DFT results

formula  space group  method  calculated band gap [eV]
SrZr2Ga2O  Pmmn  r2SCAN  0.0
Zn5S3F4  P2_12_12  r2SCAN+rVV10  1.9